Relaxed structures from a DFT study of these cases:
- an O vacancy with added F near the interface of amorphous ZrO2 on amorphous SiO2
- an O vacancy near the interface of amorphous ZrO2 on amorphous SiO2

They can include metastable forms and reference structures, such as a clean host or a free molecule. Learned potentials proposed many of the starting structures, and made any amorphous part.

A periodic cell (FO150Si35Zr40, charge +1), relaxed in r2SCAN:
226
Lattice="11 0 0 0 11 0 0 0 24.5741" pbc="T T T"
O 6.996 3.67 0.087
Zr 8.008 7.365 0.101
Si 7.991 2.374 0.157
Zr 3.23 10.792 0.216
O 0.675 8.707 0.481
O 1.174 3.311 0.605
O 7.042 1.248 0.919
Zr 4.301 7.637 0.865
O 9.292 2.817 1.066
Zr 10.563 4.691 1.127
O 6.22 8.024 1.244
O 1.553 0.297 1.283
Zr 10.739 10.352 1.297
O 9.005 8.733 1.412
O 8.698 5.864 1.479
Zr 7.237 10.098 1.502
O 3.936 0.895 1.885
O 3.31 9.261 1.938
O 9.021 0.155 2.065
Zr 2.203 2.137 2.108
O 0.61 5.923 2.319
O 4.128 3.391 2.537
O 3.453 6.722 2.492
Zr 5.646 1.984 2.709
O 0.202 1.583 2.989
O 7.368 3.046 3
O 0.204 9.159 2.993
O 5.816 10.822 2.961
Zr 9.242 1.942 3.146
O 9.801 4.172 3.243
Zr 7.864 5.028 3.192
Zr 1.686 7.709 3.256
O 7.518 9.145 3.346
O 1.575 3.539 3.54
Zr 9.34 8.315 3.458
Zr 3.711 10.476 3.541
Zr 3.969 5.103 3.705
O 5.948 5.521 3.686
O 2.544 1.041 3.982
O 8.183 0.644 4.437
Zr 0.339 5.08 4.375
O 8.349 6.665 4.368
O 10.933 7.183 4.503
O 2.2 6.028 4.64
O 2.744 8.806 4.574
O 5.364 1.749 4.663
Zr 6.699 10.141 4.913
Zr 1.123 2.018 5.077
O 9.997 2.393 5.263
O 4.697 10.235 5.284
O 3.847 3.899 5.393
O 9.236 9.121 5.389
O 7.606 4.428 5.516
O 6.181 8.209 5.557
O 0.284 0.183 5.683
O 4.489 6.321 5.674
Zr 6.561 6.236 5.783
O 1.272 3.95 5.901
O 10.185 5.343 6.111
Zr 9.215 0.397 6.165
Zr 4.166 8.431 6.25
Zr 4.476 2.22 6.414
Zr 9.854 7.374 6.35
O 2.426 1.647 6.72
Zr 9.04 3.682 6.676
Zr 2.821 5.227 6.691
O 7.31 10.696 6.793
O 8.074 6.78 7.17
O 0.521 8.132 7.223
O 8.426 1.869 7.3
Zr 0.922 10.182 7.261
O 2.844 9.741 7.438
O 3.262 7.052 7.635
O 4.895 0.595 7.651
O 5.948 2.904 7.698
O 9.898 10.39 7.864
O 3.459 3.726 8.034
O 5.129 8.821 8.016
O 0.098 3.092 8.084
O 1.286 5.562 8.07
O 5.863 5.782 8.228
Zr 6.797 1.013 8.365
O 8.851 4.276 8.627
Zr 1.9 2.289 8.671
O 1.032 0.451 8.832
Zr 1.687 7.458 8.904
Zr 7.84 6.09 9.138
Zr 4.023 10.394 9.114
O 9.884 6.587 9.277
Zr 5.146 4.034 9.396
Zr 10.88 4.676 9.357
Zr 4.912 7.404 9.429
O 3.442 1.38 9.675
O 8.465 1.129 9.797
O 3.186 8.554 9.786
O 0.453 8.962 9.787
O 6.082 10.517 9.75
O 6.949 7.696 9.878
Zr 10.176 10.81 9.873
O 3.807 5.827 10.105
O 6.024 2.256 10.205
O 1.432 3.579 10.446
O 6.911 4.668 10.352
O 1.098 6.248 10.555
Zr 8.029 2.932 10.745
O 9.108 9.306 10.844
O 9.883 3.791 11.044
Zr 10.437 7.657 11.034
Zr 7.074 9.409 11.135
O 10.902 0.991 11.244
O 4.046 3.7 11.219
O 5.11 8.367 11.409
O 3.892 10.633 11.454
Zr 4.244 1.717 11.626
Zr 2.644 5.13 11.657
O 8.84 6.596 11.803
Zr 0.28 2.688 12.114
Si 4.173 9.315 12.353
O 7.37 10.89 12.38
O 2.405 1.991 12.574
O 7.989 2.414 12.625
O 0.458 7.473 12.705
O 7.212 8.145 13.048
O 5.532 1.627 13.101
O 2.883 8.702 13.109
Si 7.09 1.207 13.265
O 0.962 4.395 13.296
O 3.496 5.914 13.284
Si 8.319 6.944 13.277
O 5.199 9.702 13.585
Si 1.872 1.462 14.05
O 0.33 1.909 13.981
O 7.651 5.718 14.079
O 2.027 10.887 14.112
O 9.431 7.649 14.227
Si 0.047 7.487 14.257
Si 6.194 8.633 14.276
Si 2.235 9.354 14.465
O 5.415 7.285 14.642
O 9.645 4.242 14.742
Si 4.353 6.038 14.653
O 7.491 0.918 14.801
Si 0.255 4.587 14.786
O 5.061 4.592 14.879
O 0.823 8.73 14.916
O 0.439 6.169 15.089
O 2.808 2.141 15.154
Si 8.307 4.934 15.35
O 7.153 9.332 15.364
O 3.261 9.215 15.694
Si 7.771 10.766 15.886
O 7.231 3.928 16.042
O 0.753 3.841 16.137
O 3.569 6.328 16.062
Si 5.609 3.871 16.236
O 9.347 10.771 16.302
O 5.022 2.373 16.453
O 8.72 6.072 16.456
Si 3.471 1.936 16.616
O 0.416 1.3 17.015
O 3.288 0.428 17.113
Si 3.46 9.844 17.162
O 7.013 0.078 17.267
Si 0.937 2.82 17.377
Si 10.051 0.567 17.54
O 4.958 4.652 17.512
Si 4.287 6.13 17.514
O 2.543 2.801 17.64
O 4.954 9.557 17.624
O 5.589 7.053 17.79
Si 9.098 6.005 18.021
O 9.101 1.726 18.139
O 9.524 4.455 18.228
O 2.493 9.111 18.221
Si 6.248 10.16 18.328
O 10.326 6.904 18.532
O 3.203 6.531 18.648
O 0.133 3.162 18.776
O 7.101 8.869 18.836
O 10.329 10.557 18.777
O 7.853 6.352 18.957
Si 6.593 7.337 19.018
Si 9.254 3.054 19.064
F 7.647 3.417 19.08
Si 2.685 7.931 19.314
O 5.893 0.094 19.589
Si 10.724 7.36 20.045
O 1.281 7.695 20.01
Si 9.824 10.269 20.291
O 5.938 7.066 20.471
O 3.727 8.421 20.476
O 9.888 8.67 20.495
O 8.326 10.79 20.588
O 9.397 2.863 20.705
Si 6.854 0.404 20.841
O 6.936 1.971 21.137
O 10.457 6.212 21.178
O 10.802 0.024 21.34
Si 4.698 7.507 21.402
Si 8.164 2.817 21.763
O 3.829 6.242 21.905
O 6.14 10.753 22.129
O 7.628 4.291 22.163
O 5.322 8.328 22.68
Si 0.314 0.39 22.813
O 0.884 1.919 22.84
Si 10.61 6.585 22.762
O 0.97 7.527 22.761
O 2.478 4.134 22.986
O 5.081 4.205 22.964
Si 3.766 5.14 23.101
O 1.602 10.32 23.119
O 8.505 2.083 23.204
O 9.346 7.437 23.255
Si 6.051 9.658 23.267
Si 6.591 4.596 23.374
Si 1.887 2.83 23.738
Si 1.496 8.711 23.69
O 10.726 5.362 23.841
O 6.709 6.123 23.822
O 10.323 0.065 24.023
O 7.47 9.37 23.995
O 3.08 8.683 24.05
O 3.033 1.823 24.305
O 3.8 5.954 24.493
O 5.204 10.227 24.553

A periodic cell (FO150Si35Zr40, charge -1), relaxed in r2SCAN:
226
Lattice="11 0 0 0 11 0 0 0 24.5741" pbc="T T T"
O 7.018 3.711 0.1
Zr 8.047 7.37 0.115
Si 7.986 2.393 0.201
Zr 3.282 10.776 0.221
O 0.74 8.728 0.504
O 1.222 3.284 0.555
O 7.02 1.268 0.929
Zr 4.334 7.602 0.9
O 9.3 2.821 1.088
Zr 10.612 4.659 1.152
O 1.607 0.297 1.265
O 6.251 8.006 1.252
Zr 10.781 10.391 1.335
O 9.031 8.747 1.393
O 8.729 5.871 1.5
Zr 7.245 10.089 1.485
O 3.974 0.881 1.881
O 3.353 9.246 1.938
O 9.013 0.16 2.022
Zr 2.235 2.137 2.102
O 0.648 5.911 2.299
O 4.172 3.369 2.525
O 3.466 6.696 2.498
Zr 5.67 1.961 2.731
O 0.2 1.51 2.958
O 7.387 3.032 3.01
O 0.213 9.154 2.993
O 5.835 10.789 2.954
Zr 9.267 1.919 3.152
O 9.828 4.156 3.247
Zr 7.885 5.014 3.214
Zr 1.689 7.689 3.251
O 7.533 9.117 3.317
Zr 9.35 8.283 3.427
O 1.613 3.543 3.456
Zr 3.729 10.462 3.546
Zr 3.969 5.058 3.721
O 5.959 5.484 3.692
O 2.569 1.035 3.97
O 8.194 0.608 4.413
Zr 0.382 5.039 4.383
O 8.363 6.652 4.372
O 10.944 7.152 4.465
O 2.211 6.014 4.645
O 2.736 8.79 4.564
O 5.374 1.695 4.674
Zr 6.712 10.09 4.905
Zr 1.152 2.02 5.067
O 10.015 2.355 5.24
O 9.25 9.107 5.342
O 4.71 10.182 5.274
O 3.87 3.861 5.387
O 7.641 4.409 5.519
O 6.182 8.155 5.529
O 0.306 0.167 5.685
O 4.485 6.277 5.671
Zr 6.548 6.188 5.805
O 1.262 3.91 5.891
Zr 9.23 0.363 6.139
O 10.187 5.339 6.1
Zr 4.162 8.374 6.244
Zr 9.851 7.349 6.31
Zr 4.474 2.174 6.422
O 2.427 1.617 6.71
Zr 9.088 3.644 6.67
Zr 2.78 5.163 6.686
O 7.323 10.649 6.77
O 8.079 6.795 7.156
O 0.512 8.069 7.21
Zr 0.921 10.119 7.245
O 8.418 1.836 7.256
O 2.849 9.7 7.434
O 4.908 0.542 7.639
O 3.207 7.013 7.591
O 5.948 2.87 7.674
O 9.883 10.331 7.827
O 3.447 3.673 8.025
O 5.136 8.737 7.998
O 0.056 3.033 8.136
O 1.274 5.512 8.119
O 5.87 5.755 8.163
Zr 6.801 0.969 8.342
O 8.832 4.24 8.601
Zr 1.863 2.248 8.668
O 1.005 0.407 8.789
Zr 1.69 7.409 8.925
Zr 7.835 6.049 9.08
Zr 4.041 10.345 9.098
Zr 5.141 3.99 9.362
Zr 10.868 4.632 9.375
O 9.846 6.52 9.357
Zr 4.929 7.355 9.451
O 3.406 1.294 9.655
O 0.454 8.932 9.74
O 6.097 10.443 9.735
O 8.464 1.108 9.755
O 3.212 8.496 9.785
Zr 10.161 10.781 9.828
O 6.968 7.616 9.923
O 3.826 5.77 10.056
O 6.019 2.205 10.163
O 6.897 4.64 10.319
O 1.417 3.537 10.431
O 1.112 6.256 10.634
Zr 8.006 2.902 10.718
O 9.098 9.285 10.806
O 9.85 3.768 11.043
Zr 10.449 7.661 11.067
O 10.898 0.98 11.174
O 4.043 3.63 11.158
Zr 7.081 9.363 11.17
O 5.139 8.303 11.444
O 3.897 10.556 11.443
Zr 4.212 1.653 11.589
Zr 2.669 5.058 11.669
O 8.965 6.666 12.045
Zr 0.244 2.653 12.097
O 7.369 10.912 12.314
Si 4.209 9.269 12.375
O 2.38 1.919 12.508
O 7.95 2.411 12.599
O 0.425 7.832 12.745
O 5.495 1.592 13.06
Si 7.055 1.202 13.235
O 1.087 4.361 13.191
O 3.636 5.785 13.224
O 7.278 8.222 13.174
O 2.966 8.635 13.19
Si 8.418 7.069 13.495
O 5.242 9.723 13.575
O 0.312 1.818 13.919
Si 1.868 1.423 14.003
O 2.114 10.858 14.11
O 7.759 5.879 14.326
Si 0.096 7.631 14.307
O 9.711 4.202 14.363
O 9.495 7.838 14.444
Si 6.172 8.646 14.352
Si 2.364 9.343 14.539
Si 0.28 4.611 14.629
O 5.384 7.294 14.632
Si 4.402 5.962 14.664
O 7.457 0.866 14.753
O 0.467 6.188 14.888
O 2.733 2.229 15.068
O 5.162 4.627 15.081
O 0.981 8.724 15.084
Si 8.404 4.69 15.249
O 7.041 9.364 15.514
O 7.269 3.657 15.629
O 3.422 9.285 15.752
O 3.384 6.354 15.891
O 0.675 3.895 16.017
Si 7.647 10.837 15.959
O 4.906 2.386 16.459
Si 5.76 3.815 16.515
O 9.191 10.912 16.467
Si 3.366 2.028 16.55
O 9.085 5.35 16.584
O 2.983 0.521 16.997
O 0.252 1.46 17.056
Si 3.312 9.978 17.211
O 6.822 0.264 17.27
Si 0.868 2.962 17.321
Si 4.017 6.197 17.39
O 4.769 4.806 17.515
O 2.46 2.914 17.572
Si 9.954 0.699 17.67
O 5.125 7.373 17.676
F 6.633 3.47 17.859
O 4.694 9.921 17.963
Si 8.85 5.735 18.126
O 2.292 9.152 18.15
O 7.476 6.518 18.264
Si 6.127 10.385 18.409
O 9.111 1.863 18.454
O 2.867 6.531 18.495
O 0.145 3.489 18.683
O 10.054 6.685 18.654
Si 6.328 7.498 18.739
O 6.928 9.012 18.74
O 10.297 10.609 18.829
O 8.769 4.455 19.094
Si 2.484 7.937 19.211
Si 9.667 3.15 19.282
O 5.942 0.276 19.725
O 1.086 7.746 19.942
Si 10.562 7.295 20.052
O 5.855 7.106 20.251
Si 9.814 10.236 20.329
O 3.569 8.363 20.367
O 9.739 8.631 20.474
O 8.359 10.82 20.697
Si 6.947 0.555 20.928
O 9.639 2.857 20.899
O 7.131 2.139 21.067
O 10.436 6.193 21.252
Si 4.666 7.557 21.25
O 10.865 10.912 21.369
Si 8.328 2.878 21.851
O 3.9 6.284 21.897
O 7.804 4.356 22.246
O 6.246 0.002 22.274
O 5.351 8.506 22.412
Si 0.393 0.351 22.817
O 0.974 1.882 22.796
Si 10.658 6.583 22.811
O 1.033 7.499 22.789
O 5.179 4.232 22.884
O 2.572 4.117 22.957
Si 3.849 5.15 23.062
O 1.683 10.29 23.129
Si 6.087 9.717 23.207
O 8.527 2.074 23.267
O 9.425 7.467 23.316
Si 6.663 4.639 23.371
Si 1.967 2.807 23.703
Si 1.561 8.687 23.716
O 6.725 6.176 23.79
O 10.763 5.349 23.873
O 10.402 0.07 24.035
O 7.477 9.338 23.955
O 3.148 8.633 24.056
O 3.111 1.798 24.265
O 3.882 5.923 24.478
O 5.242 10.188 24.539

A periodic cell (FO150Si35Zr40, charge -1), relaxed in r2SCAN:
226
Lattice="11 0 0 0 11 0 0 0 24.5741" pbc="T T T"
O 6.992 3.701 0.102
Zr 8.041 7.385 0.078
Si 7.96 2.39 0.231
Zr 3.256 10.765 0.256
O 1.185 3.297 0.538
O 0.743 8.705 0.497
Zr 4.315 7.578 0.904
O 6.999 1.276 0.982
O 9.275 2.84 1.107
Zr 10.588 4.681 1.153
O 6.225 8.008 1.221
O 1.564 0.296 1.3
Zr 10.753 10.355 1.287
O 9.017 8.752 1.387
O 8.695 5.889 1.493
Zr 7.228 10.1 1.49
O 3.945 0.883 1.905
O 3.341 9.252 1.95
O 9.02 0.167 2.015
Zr 2.216 2.16 2.094
O 0.605 5.947 2.312
O 4.157 3.369 2.517
O 3.42 6.689 2.497
Zr 5.649 1.964 2.746
O 0.196 1.606 2.999
O 7.363 3.044 3.025
O 0.184 9.158 2.986
O 5.805 10.791 2.968
Zr 9.244 1.937 3.151
Zr 7.842 5.032 3.193
O 9.793 4.184 3.257
Zr 1.657 7.704 3.251
O 7.503 9.118 3.306
O 1.644 3.615 3.443
Zr 9.322 8.289 3.422
Zr 3.693 10.478 3.559
Zr 3.9 5.042 3.716
O 5.907 5.48 3.688
O 2.549 1.067 3.985
O 8.161 0.613 4.403
Zr 0.339 5.071 4.384
O 8.317 6.659 4.363
O 10.903 7.176 4.483
O 2.696 8.811 4.575
O 5.347 1.709 4.691
O 2.167 6.041 4.66
Zr 6.683 10.09 4.9
Zr 1.108 2.048 5.047
O 9.961 2.373 5.248
O 9.196 9.119 5.339
O 4.68 10.195 5.284
O 3.824 3.875 5.4
O 7.589 4.418 5.524
O 6.139 8.165 5.523
O 0.256 0.193 5.662
O 4.439 6.29 5.676
Zr 6.496 6.193 5.779
O 1.212 3.927 5.886
Zr 9.182 0.389 6.137
O 10.139 5.36 6.109
Zr 4.121 8.387 6.244
Zr 9.798 7.369 6.316
Zr 4.422 2.182 6.422
O 2.372 1.622 6.714
Zr 9.038 3.663 6.663
Zr 2.731 5.184 6.689
O 7.28 10.664 6.77
O 8.021 6.801 7.15
O 0.458 8.103 7.218
Zr 0.886 10.152 7.217
O 8.359 1.857 7.253
O 2.805 9.713 7.433
O 4.855 0.551 7.641
O 3.152 7.034 7.591
O 5.887 2.883 7.683
O 9.852 10.352 7.819
O 3.385 3.689 8.032
O 5.085 8.749 8.008
O 0.004 3.045 8.138
O 1.216 5.535 8.119
O 5.799 5.766 8.18
Zr 6.749 0.98 8.336
O 8.774 4.246 8.609
Zr 1.811 2.259 8.659
O 0.973 0.407 8.791
Zr 1.63 7.435 8.919
Zr 7.77 6.06 9.071
Zr 3.983 10.366 9.098
Zr 5.078 4.003 9.366
Zr 10.807 4.647 9.369
O 9.778 6.532 9.371
Zr 4.867 7.369 9.456
O 8.413 1.111 9.747
O 3.362 1.328 9.659
O 6.041 10.46 9.734
O 3.154 8.516 9.788
O 0.397 8.936 9.773
Zr 10.121 10.773 9.825
O 6.91 7.622 9.934
O 3.745 5.788 10.052
O 5.963 2.223 10.17
O 6.838 4.654 10.319
O 1.358 3.55 10.436
O 1.04 6.262 10.627
Zr 7.96 2.921 10.686
O 9.044 9.28 10.805
O 9.803 3.78 11.039
Zr 10.392 7.658 11.093
O 10.847 0.976 11.174
O 3.981 3.664 11.187
Zr 7.032 9.381 11.155
O 3.838 10.586 11.44
O 5.085 8.328 11.451
Zr 4.16 1.684 11.591
Zr 2.563 5.082 11.635
Zr 0.182 2.655 12.094
O 8.932 6.637 12.087
O 7.343 10.931 12.302
Si 4.163 9.308 12.375
O 2.32 1.906 12.52
O 7.915 2.44 12.574
O 0.386 7.816 12.769
O 5.464 1.623 13.053
Si 7.027 1.227 13.206
O 0.995 4.344 13.211
O 3.428 5.967 13.178
O 7.28 8.252 13.161
O 2.935 8.69 13.219
Si 8.382 7.069 13.526
O 5.22 9.784 13.549
O 0.247 1.843 13.932
Si 1.793 1.419 14.009
O 1.976 10.852 14.153
Si 0.065 7.598 14.334
Si 6.164 8.711 14.307
O 7.696 5.908 14.391
O 9.618 4.196 14.451
Si 4.292 6.11 14.541
O 5.352 7.354 14.515
O 9.466 7.823 14.474
Si 2.307 9.355 14.572
O 7.441 0.928 14.731
Si 0.205 4.58 14.67
O 5.005 4.67 14.74
O 0.435 6.155 14.911
O 2.715 2.169 15.074
O 0.961 8.674 15.123
Si 8.36 4.764 15.363
O 7.015 9.414 15.481
O 7.145 3.743 15.736
O 3.376 9.331 15.78
O 3.502 6.459 15.925
Si 7.573 10.899 15.948
O 0.646 3.859 16.045
Si 5.555 3.926 16.095
O 4.92 2.446 16.35
Si 3.378 2.021 16.541
O 9.087 10.97 16.523
O 9.071 5.379 16.661
O 3.129 0.536 17.1
O 0.261 1.426 17.051
O 6.617 0.33 17.169
Si 0.879 2.929 17.347
O 4.825 4.752 17.306
Si 3.3 9.959 17.269
Si 4.28 6.272 17.36
O 2.488 2.919 17.547
O 5.582 7.226 17.576
Si 9.953 0.693 17.696
F 7.144 4.951 17.978
O 4.675 9.751 18.03
O 2.25 9.164 18.202
Si 8.683 5.596 18.272
Si 6.068 10.43 18.378
O 9.151 1.853 18.521
O 3.234 6.662 18.525
O 10.219 6.335 18.622
O 6.992 9.168 18.715
O 0.249 3.368 18.774
Si 6.547 7.604 18.835
O 10.329 10.575 18.804
O 7.967 6.934 18.878
Si 2.54 7.944 19.254
Si 9.78 3.079 19.418
O 8.898 4.372 19.356
O 5.946 0.353 19.68
O 1.175 7.486 19.889
Si 10.613 7.101 19.952
O 5.794 7.27 20.24
Si 9.854 10.124 20.288
O 9.883 8.523 20.36
O 3.494 8.457 20.49
O 8.379 10.691 20.668
Si 6.998 0.497 20.882
O 7.234 2.072 21.047
O 9.763 2.697 21.024
O 10.447 6.129 21.274
Si 4.63 7.616 21.289
O 10.883 10.829 21.349
Si 8.396 2.798 21.891
O 3.91 6.287 21.886
O 6.249 10.959 22.21
O 7.859 4.279 22.262
O 5.328 8.493 22.497
Si 0.405 0.325 22.78
O 0.998 1.854 22.779
O 5.205 4.229 22.835
Si 10.65 6.605 22.792
O 1.039 7.506 22.768
O 2.593 4.101 22.956
Si 3.872 5.14 23.04
O 1.702 10.283 23.139
Si 6.073 9.74 23.218
O 8.501 2.003 23.322
Si 6.691 4.611 23.342
O 9.43 7.518 23.293
Si 1.955 2.804 23.703
O 6.777 6.152 23.742
Si 1.567 8.676 23.706
O 10.741 5.402 23.904
O 10.408 0.05 23.998
O 7.464 9.372 23.974
O 3.148 8.621 24.076
O 3.079 1.809 24.326
O 3.92 5.9 24.466
O 5.231 10.266 24.53

A periodic cell (FO150Si35Zr40, charge +1), relaxed in HSE06:
226
Lattice="11 0 0 0 11 0 0 0 24.5741" pbc="T T T"
Zr 7.958 7.332 0.139
Si 7.951 2.35 0.226
O 6.962 3.65 0.158
Zr 3.171 10.704 0.272
O 0.635 8.627 0.438
O 1.122 3.241 0.583
Zr 4.273 7.57 0.917
O 7.004 1.207 0.957
O 9.263 2.787 1.109
Zr 10.566 4.671 1.138
O 1.485 0.233 1.331
O 6.178 8.001 1.308
Zr 10.707 10.249 1.257
O 8.95 8.69 1.434
O 8.68 5.797 1.463
Zr 7.221 10.055 1.533
O 3.9 0.829 1.907
O 9.035 0.122 2.039
O 3.276 9.209 1.957
Zr 2.172 2.093 2.118
O 0.607 5.883 2.323
O 4.165 3.329 2.526
O 3.428 6.668 2.523
Zr 5.637 1.929 2.73
O 7.36 2.983 3.022
O 0.184 9.071 2.965
O 5.794 10.782 2.969
O 0.209 1.612 3.08
Zr 9.267 1.903 3.144
Zr 7.853 4.957 3.162
O 9.798 4.149 3.251
Zr 1.676 7.658 3.291
O 7.539 9.178 3.389
O 1.682 3.57 3.48
Zr 9.328 8.287 3.489
Zr 3.675 10.442 3.561
Zr 3.928 5.007 3.692
O 5.929 5.446 3.669
O 2.548 1.023 4.004
O 8.287 6.639 4.297
O 8.22 0.616 4.44
Zr 0.369 5.014 4.376
O 10.915 7.114 4.501
O 2.727 8.771 4.587
O 5.379 1.691 4.692
O 2.195 6.003 4.666
Zr 6.676 10.168 4.928
Zr 1.146 2.046 5.082
O 9.99 2.413 5.306
O 4.673 10.196 5.279
O 3.898 3.909 5.416
O 9.3 9.059 5.406
O 7.606 4.418 5.514
O 6.19 8.227 5.57
O 4.509 6.332 5.667
Zr 6.561 6.256 5.669
O 0.298 0.224 5.75
O 1.275 3.924 5.907
O 10.184 5.315 6.115
Zr 9.224 0.433 6.173
Zr 9.896 7.332 6.35
Zr 4.174 8.403 6.255
Zr 4.49 2.219 6.417
O 2.465 1.68 6.737
Zr 9.026 3.702 6.654
Zr 2.785 5.209 6.663
O 7.33 10.719 6.779
O 8.089 6.726 7.127
O 0.522 8.108 7.233
O 8.405 1.898 7.282
Zr 0.891 10.152 7.292
O 2.822 9.718 7.484
O 3.237 7.045 7.595
O 4.927 0.591 7.653
O 5.945 2.919 7.695
O 9.883 10.435 7.875
O 3.465 3.75 8.05
O 5.13 8.813 8.028
O 1.292 5.585 8.121
Zr 6.799 1.027 8.347
O 0.112 3.104 8.253
O 5.876 5.835 8.275
Zr 1.913 2.304 8.658
O 8.809 4.21 8.732
O 1.034 0.476 8.803
Zr 1.75 7.482 8.91
Zr 7.839 6.152 9.085
Zr 4.039 10.39 9.082
Zr 5.162 4.081 9.344
O 9.865 6.571 9.309
Zr 10.951 4.723 9.404
Zr 4.984 7.444 9.48
O 8.521 1.25 9.749
O 3.441 1.334 9.678
O 0.48 9.018 9.7
O 3.257 8.553 9.823
O 6.14 10.534 9.765
Zr 10.207 10.916 9.843
O 7.036 7.755 9.908
O 3.875 5.862 10.081
O 6.118 2.324 10.181
O 6.929 4.75 10.357
Zr 8.124 3.108 10.476
O 1.474 3.659 10.482
O 1.134 6.347 10.612
O 9.127 9.423 10.81
Zr 10.469 7.765 10.986
O 4.083 3.679 11.115
O 9.877 3.823 11.136
O 10.954 1.125 11.171
Zr 7.123 9.501 11.18
O 5.224 8.385 11.464
O 3.99 10.625 11.496
Zr 4.289 1.716 11.561
Zr 2.761 5.121 11.632
O 8.96 6.776 11.924
Zr 0.347 2.756 12.119
O 7.478 0.163 12.277
Si 4.266 9.318 12.401
O 2.492 1.989 12.532
O 0.385 7.923 12.689
O 5.531 1.72 13.085
O 1.363 4.416 13.211
O 3.81 5.737 13.215
O 7.334 8.279 13.205
O 3.012 8.663 13.193
O 8.054 2.58 13.27
Si 7.016 1.215 13.394
Si 8.445 7.078 13.397
O 5.3 9.706 13.636
O 0.393 1.862 13.895
Si 1.943 1.467 13.99
O 10.014 4.481 14.09
O 7.77 5.794 14.096
O 2.262 10.918 14.082
Si 0.134 7.7 14.254
O 9.527 7.678 14.448
Si 6.213 8.601 14.395
Si 2.374 9.395 14.516
O 7.814 3.206 14.569
Si 0.543 4.768 14.59
Si 4.476 5.921 14.665
O 5.466 7.222 14.682
O 7.216 0.675 14.87
Si 8.609 4.647 14.869
O 0.736 6.336 14.856
O 0.918 8.892 14.986
O 2.706 2.236 15.163
O 5.232 4.552 15.174
O 7.04 9.215 15.635
O 3.351 9.237 15.787
O 3.415 6.205 15.876
O 0.675 4.012 16.008
Si 7.57 10.705 16.075
O 8.875 5.091 16.41
O 9.121 10.866 16.494
Si 5.304 3.795 16.614
Si 3.12 1.922 16.691
O 4.675 2.318 16.747
O 0.058 1.563 16.98
F 6.814 3.578 16.962
O 2.727 0.418 17.06
Si 0.686 3.037 17.306
Si 3.18 9.896 17.257
O 6.76 0.159 17.376
Si 3.875 6.162 17.432
Si 9.866 0.702 17.672
O 2.248 2.862 17.669
O 4.593 4.739 17.71
O 4.96 7.324 17.72
Si 8.658 5.612 17.962
O 4.56 9.937 18.006
O 7.318 6.471 18.056
O 2.18 9.042 18.173
O 2.67 6.437 18.449
O 8.976 1.816 18.467
Si 6.004 10.31 18.495
O 10.906 3.584 18.615
O 9.861 6.525 18.571
Si 6.217 7.406 18.733
O 6.776 8.921 18.797
O 10.298 10.646 18.82
O 8.459 4.353 18.942
Si 2.336 7.825 19.229
Si 9.468 3.148 19.253
O 5.844 0.21 19.8
O 0.915 7.604 19.879
Si 10.377 7.193 19.963
O 5.765 6.96 20.23
O 9.61 8.585 20.306
Si 9.762 10.192 20.284
O 3.451 8.194 20.363
O 8.314 10.799 20.643
O 9.497 2.93 20.87
Si 6.902 0.5 20.959
O 7.056 2.089 21.087
O 10.243 6.165 21.222
Si 4.595 7.448 21.253
O 10.812 10.799 21.362
Si 8.223 2.872 21.875
O 3.853 6.189 21.936
O 7.668 4.329 22.285
O 6.25 10.936 22.312
O 5.293 8.451 22.36
O 0.913 7.482 22.703
Si 0.337 0.281 22.8
O 0.908 1.816 22.798
Si 10.538 6.561 22.776
O 2.494 4.051 23.007
O 5.087 4.153 22.987
Si 3.766 5.083 23.127
O 1.629 10.234 23.139
Si 6 9.65 23.215
O 8.475 2.069 23.278
O 9.304 7.421 23.317
Si 6.565 4.587 23.451
Si 1.867 2.747 23.74
Si 1.488 8.612 23.672
O 10.702 5.348 23.858
O 6.618 6.119 23.886
O 7.371 9.276 24.007
O 10.331 10.998 24.001
O 3.055 8.552 24.077
O 2.979 1.738 24.358
O 3.793 5.891 24.521
O 5.1 10.123 24.497
